formula; space group; system; functional; remark; result
AgScSnO4; I-4; -; SevenNet-l3i5 (machine-learned potential); -; "shear modulus (Hill average) 10.95 GPa; Young's modulus (Hill average) 30.37 GPa; elastic constant C11 50.09 GPa; elastic constant C12 36.53 GPa; elastic constant C13 45.09 GPa; elastic constant C33 66.03 GPa"
In2Al2N3As; Pm; ε_biax = -3% in the (001) plane, all other strains zero; HSE06 hybrid DFT; -; computed band gap 0.0 eV
HfFeNiSi2; I-4m2; -; PBEsol+DMFT; -; "largest lasting moment of a d shell in the paramagnet 0.411 μB; largest instantaneous moment of a d shell 1.676 μB; mass enhancement of the quasiparticles 1.402"
dimanganese boride (Mn2B); I4/mcm; -; HSEsol; without LO-TO splitting; top optical phonon 651 cm-1
SrRu2O6; P-31m; -; PBEsol+DMFT; -; "largest lasting moment of a d shell in the paramagnet 0.807 μB; largest instantaneous moment of a d shell 1.861 μB; mass enhancement of the quasiparticles 1.966"
Ba2AuAs; R-3m; -; BEEF-vdW; -; "transverse speed of sound in a polycrystal 1.493 km/s; elastic Debye temperature 144.5 K"
Mo2GaC MAX phase; -; uniaxial strain ∥ [1-100]: +2%; r2SCAN meta-GGA; without LO-TO splitting; top optical phonon 599 cm-1
GaAg3; P-6m2; on the lattice of AuAg3; DFT (PBEsol); doubtful; mean Fermi velocity 11.32 10⁵ m/s
MnPt5; Cmmm; biaxial ε∥ = +1%, (010) plane; HSE06 hybrid DFT; -; computed band gap 0.0 eV
Cs4LiI5; R-3m; -; EV93; -; mean electron mass 0.41 m_e
CaLa2Au; R-3m; -; BLYP; -; "density of states within about 0.2 eV of the Fermi level 1.321 states/eV per atom; mean Fermi velocity 2.224 10⁵ m/s"
Pb4CdSTe4; R-3m; ε_biax = +1.6% in the (0001) plane, all other strains zero; r2SCAN meta-GGA; -; "energy relative to the unstrained cell 5.178 meV/atom; mean in-plane stress, positive in tension 1.580 GPa"
Pd7Sn; Fm-3m; -; GFN1-xTB (tight binding); without LO-TO splitting; top optical phonon 221 cm-1
Sr2Cr2OSe2F2; I4/mmm; P = 12 GPa; PET-OMat-S (machine-learned potential); without LO-TO splitting; top optical phonon 552 cm-1
GaAl3P3Sb; Pmm2; -; optB88-vdW; -; mean electron mass 0.22 m_e
AuAl; P4/nmm; -; HSE06 hybrid DFT; -; volume 17 Å³/atom